First-principles data

the first intermediate in the aqueous cleavage of the Si-O bond of Si(CH2OH)(OH)2-OSiH3 (a cluster model of a low-k film or a silane's monolayer) by HF, 3 further explicit waters, etchant at 1 mol/L, associative path; at this point: adduct by B3LYP-D4/C-PCM -> Si–O distance to the leaving group 1.761 Å, new Si–F bond length 1.793 Å, ∠(new bond, bond to LG) 179 deg
second transition state for Si–O bond cleavage in the SiO₂ cluster model Si(OSiH₃)(OH)₂-OH by H₃PO₄ and H₃O⁺ in aqueous solution, 3 further explicit waters, etchant at 1 mol/L, its parts already together, associative path; at this point: Si-O breaks by B3LYP-D4/C-PCM -> Si–O distance to the leaving group 2.323 Å, imag. freq. (abs. value) 85 1/cm
second transition state in the aqueous cleavage of the Si-O bond of Si(OH)3-OB(OH)3⁻ (a cluster model of borosilicate glass) by two HF, 3 further explicit waters, etchant at 1 mol/L, its parts already together, associative path; at this point: H transfer by B3LYP-D4/C-PCM -> Si–O distance to the leaving group 1.702 Å, imag. freq. (abs. value) 519 1/cm
intermediate in the aqueous cleavage of the Si-O bond of Si(GeH3)3-OH (a cluster model of SiGe) by OH⁻, 3 further explicit waters, etchant at 1 mol/L, associative path; at this point: adduct by B3LYP-D4/C-PCM -> Si–O distance to the leaving group 1.716 Å
first intermediate in the aqueous cleavage of the Si-O bond of Si(OSiH3)(OH)2-OH (a cluster model of SiO2) by F⁻ with NH4⁺, 3 further explicit waters, etchant at 1 mol/L, its parts already together, associative path; at this point: adduct by B3LYP-D4/C-PCM -> Si–O distance to the leaving group 1.704 Å, new Si–F bond length 1.758 Å, ∠(new bond, bond to LG) 88 deg
third intermediate in the aqueous cleavage of the Si-O bond of SiF3-OSn(OH)3 (a cluster model of a silicate of Sn) by OH⁻, 3 further explicit waters, etchant at 1 mol/L, associative path; at this point: adduct by B3LYP-D4/C-PCM -> Si–O distance to the leaving group 1.810 Å
first transition state in the aqueous cleavage of the Si-O bond of Si(CH2OH)(OH)2-OSiH3 (a cluster model of a low-k film or a silane's monolayer) by HF2⁻, 3 further explicit waters, etchant at 1 mol/L, associative path; at this point: Si-F forms by B3LYP-D4/C-PCM -> Si–O distance to the leaving group 1.683 Å, imag. freq. (abs. value) 140 1/cm, forming Si–F bond distance 2.160 Å, entering group–reaction centre–leaving group angle 178 deg
INT3 for the aqueous F⁻ cleavage of the Si-O bond in the SiF₃-OSiH₃ cluster model of SiO₂, 2 further explicit waters, etchant at 1 mol/L, associative path; at this point: adduct by B3LYP-D4/C-PCM -> Si–O distance to the leaving group 1.994 Å
transition state for Si(OCH₃)₃(CH₂CH₂CH₃) + cyclo[NHSiH₂NHSiH₂] → Si(OCH₃)₂(CH₂CH₂CH₃)(NHSiH₂NHSiH₂OCH₃) in the gas phase, singlet path, step 1 of 2; second reactant: a molecular model of a silazane ring of two Si; surface modeled: silicon nitride by ωB97X-D3(BJ) -> interatomic distance R(Si-O) for the bond cleaved during the reaction 1.71 Å, Mayer bond order of the Si–O bond broken in the reaction 0.88, interatomic distance R(Si-N) for the bond cleaved during the reaction 1.81 Å, Mayer bond order of the Si–N bond broken in the reaction 0.89, Si–N distance (bond formed in the reaction) 2.27 Å, Mayer bond order for the silicon–nitrogen bond established in the course of the reaction 0.41
transition state of the first step in aqueous-phase Si-O cleavage of the SiO₂ model compound Si(OH)₂F-OSi(OH)₃ by H2O, 2 further explicit waters, in pure water, associative path; at this point: Si-O forms by B3LYP-D4/C-PCM -> Si–O distance to the leaving group 1.627 Å, imag. freq. (abs. value) 149 1/cm, forming Si–O bond distance 2.244 Å, entering group–reaction centre–leaving group angle 86 deg
intermediate in the aqueous cleavage of the Si-O bond of Si(CH3)2(OH)-OSi(OH)3 (a cluster model of a low-k organosilicate) by F⁻ with NH4⁺, 3 further explicit waters, etchant at 1 mol/L, its parts already together, associative path; at this point: adduct by B3LYP-D4/C-PCM -> Si–O distance to the leaving group 1.856 Å, new Si–F bond length 1.792 Å, ∠(new bond, bond to LG) 172 deg
second intermediate in the aqueous cleavage of the Si-O bond of Si(OSiH3)2(OH)-OSiH3 (a cluster model of SiO2) by HF with HCl, 3 further explicit waters, etchant at 1 mol/L, its parts already together, associative path; at this point: adduct by B3LYP-D4/C-PCM -> Si–O distance to the leaving group 1.662 Å, ∠(new bond, bond to LG) 91 deg
the second intermediate in the aqueous cleavage of the Si-O bond of SiF3-OTi(OH)3 (a cluster model of a silicate of Ti) by HF, 3 further explicit waters, etchant at 1 mol/L, associative path; at this point: adduct by B3LYP-D4/C-PCM -> Si–O distance to the leaving group 1.661 Å
the second transition state in the aqueous cleavage of the Si-O bond of Si-OH at a bridgehead of the cage Si(OSiH2O)3SiH (a cluster model of SiO2) by acid hydrolysis with H3O⁺, 3 further explicit waters, etchant at 1 mol/L, associative path; at this point: Si-O breaks and H transfer by B3LYP-D4/C-PCM -> Si–O distance to the leaving group 2.018 Å, imag. freq. (abs. value) 443 1/cm
the third transition state in the aqueous cleavage of the Si-O bond of Si(CF3)(OH)2-OSiH3 (a cluster model of a low-k film or a silane's monolayer) by HF, 3 further explicit waters, etchant at 1 mol/L, associative path; at this point: Si-O breaks by B3LYP-D4/C-PCM -> Si–O distance to the leaving group 2.251 Å, imag. freq. (abs. value) 116 1/cm
the second intermediate in the aqueous cleavage of the Si-O bond of Si(NH2)2(OH)-OSiH3 (a cluster model of silicon oxynitride) by H3PO4 with H3O⁺, 3 further explicit waters, etchant at 1 mol/L, its parts already together, associative path; at this point: adduct by B3LYP-D4/C-PCM -> Si–O distance to the leaving group 1.633 Å